Simulation summary

Compound, System, Theory, Result
gaseous AlMe(NEt2)⁺, "singlet, cation of: (diethylamido)(methyl)aluminium", ωB97X-D3(BJ), Al-C distance (center to ligand) 1.905 Å; Al-N distance 1.727 Å; C-Al-N angle 179 degrees
gaseous AlEtCl2⁺, "doublet, cation of: dichloro(ethyl)aluminium", ωB97X-D3(BJ), Al-C distance (center to ligand) 2.174 Å; Al-Cl distance (center to ligand) 2.026 Å; C-Al-Cl angle 109 degrees; Cl-Al-Cl angle 142 degrees
complexed product pair [Al(CH₃)₂(NH₂)···Si(CH₃)(OSiH₃)₃] from the reaction of Al(CH₃)₃ with Si(NH₂)(OSiH₃)₃ in the gas phase, singlet; second reactant: a molecular model of an amino group on oxide; surface modeled: silicon oxynitride, ωB97X-D3(BJ), Al-C distance (bond that the reaction breaks) 3.49 Å; Al-C Mayer bond order (bond that the reaction breaks) 0.03; Si-N distance (bond that the reaction breaks) 4.13 Å; Si-N Mayer bond order (bond that the reaction breaks) 0.00; Al-N distance (bond that the reaction forms) 1.91 Å; Al-N Mayer bond order (bond that the reaction forms) 0.73
intermediate of the gas-phase ligand exchange MoHCp(CO)3 + AlH3 → MoH2(CO)3 + AlH2Cp, "singlet, with both the old and the new bonds", ωB97X-D3(BJ), Al-C distance (bond that the reaction forms) 2.04 Å; Al-C Mayer bond order (bond that the reaction forms) 1.02
initial complex of Ir(CH₂CHCH₂)(CO)₃ with AlH₃ on the gas-phase ligand-exchange pathway to IrH(CO)₃ + AlH₂(CH₂CHCH₂), singlet, ωB97X-D3(BJ), Al-C distance (bond that the reaction forms) 2.97 Å; Al-C Mayer bond order (bond that the reaction forms) 0.05
silyl-transfer reaction AlH(CH₃)₂ + Si₂H₆ → AlH(SiH₃)(CH₃) + SiH₃CH₃ in the gas phase, -, ωB97X-D3(BJ), Al-C distance (reacting bond in the first reactant) 1.95 Å; Al-C Mayer bond order (reacting bond in the first reactant) 1.06; Hirshfeld charge on the Al in the first reactant 0.55 e; Si-Si distance (reacting bond in the second reactant) 2.33 Å; Si-Si Mayer bond order (reacting bond in the second reactant) 0.95; Hirshfeld charge on the Si at the reaction site in the second reactant 0.2 e
intermediate of the gas-phase ligand exchange Al(CH3CH(CH3)O)(CH3)2 + AlH3 → AlH(CH3CH(CH3)O)(CH3) + AlH2(CH3), "singlet, with both the old and the new bonds", ωB97X-D3(BJ), Al-C distance (bond that the reaction forms) 2.11 Å; Al-C Mayer bond order (bond that the reaction forms) 0.64
gaseous Al(vinyl)Cl2⁺, "doublet, cation of: dichloro(vinyl)aluminium", ωB97X-D3(BJ), Al-C distance (center to ligand) 2.060 Å; Al-Cl distance (center to ligand) 2.029 Å; smallest C-Al-Cl angle 110 degrees; largest C-Al-Cl angle 113 degrees; Cl-Al-Cl angle 137 degrees
gaseous Al(vinyl), name: vinylaluminium, ωB97X-D3(BJ), Al-C distance (center to ligand) 1.979 Å
product complex (PC) for the silylation Al(CH₃)₂Cl(g) + Si₂H₆(g) → Al(SiH₃)(CH₃)Cl(g) + SiH₃CH₃(g), singlet, ωB97X-D3(BJ), Al-C distance (bond that the reaction breaks) 3.73 Å; Al-C Mayer bond order (bond that the reaction breaks) 0.00; Si-Si distance (bond that the reaction breaks) 3.66 Å; Si-Si Mayer bond order (bond that the reaction breaks) 0.03; Al-Si distance (bond that the reaction forms) 2.44 Å; Al-Si Mayer bond order (bond that the reaction forms) 0.90
gaseous AlMe2(StBu), -, PBE0-D3(BJ), Al-C distance (centre to ligand) 1.955 Å; Al-S distance (centre to ligand) 2.186 Å; intrinsic atomic orbital charge on the central Al 0.98 e; Bader charge on the central Al 2.27 e
gaseous Al(nPr)Cl, name: chloro(propyl)aluminium, ωB97X-D3(BJ), Al-C distance (center to ligand) 1.978 Å; Al-Cl distance 2.124 Å; C-Al-Cl angle 114 degrees
intermediate in the gas-phase ligand metathesis AlH(CH₃)₂ + AlI₃ → AlH(CH₃)I + Al(CH₃)I₂, "singlet, with both the old and the new bonds", ωB97X-D3(BJ), Al-C distance (bond that the reaction breaks) 2.16 Å; Al-C Mayer bond order (bond that the reaction breaks) 0.52; Al-I distance (bond that the reaction breaks) 2.59 Å; Al-I Mayer bond order (bond that the reaction breaks) 0.75; Al-I distance (bond that the reaction forms) 2.64 Å; Al-I Mayer bond order (bond that the reaction forms) 0.61
reactant complex of the gas-phase ligand exchange Ir(MeCp)(chd) + Al(CH3)3 → Ir(CH3)(chd) + Al(MeCp)(CH3)2, "singlet; chd: 1,3-cyclohexadiene", ωB97X-D3(BJ), Al-C distance (bond that the reaction forms) 2.97 Å; Al-C Mayer bond order (bond that the reaction forms) 0.11
transition state of the gas-phase reaction Al(CH3CH(CH3)O)(CH3)2 + Si(OH)(NH2)3 → Al(CH3CH(CH3)O)(OSi(NH2)3)(CH3) + CH4, singlet path; second reactant: a molecular model of a silanol on nitride; surface modeled: silicon nitride, ωB97X-D3(BJ), Al-C distance (breaking bond) 2.11 Å; Al-C Mayer bond order (breaking bond) 0.70; H-O distance (breaking bond) 1.20 Å; H-O Mayer bond order (breaking bond) 0.41; Al-O distance (forming bond) 1.84 Å; Al-O Mayer bond order (forming bond) 0.69
transition state of the gas-phase ligand exchange Ir(EtCp)(cod) + Al(CH3)3 → Ir(CH3)(cod) + Al(EtCp)(CH3)2, "singlet path, step 1 of 2; cod: 1,5-cyclooctadiene", ωB97X-D3(BJ), Al-C distance (bond that the reaction forms) 2.29 Å; Al-C Mayer bond order (bond that the reaction forms) 0.44